formula  space group  theory  remark  result
MgIn2H8  P-3m1  GGA-PBEsol  doubtful: it includes the strain energy of another functional's geometry  formation energy 0.1 eV per atom
InAl2GaP3Sb  P1  SevenNet-l3i5 (machine-learned potential)  -  shear modulus (Hill average) 33.57 GPa; Young's modulus (Hill average) 85.21 GPa; Poisson's ratio (Hill average) 0.269; Vickers hardness (empirical estimate) 5.069 GPa; longitudinal speed of sound in a polycrystal 5.248 km/s; transverse speed of sound in a polycrystal 2.950 km/s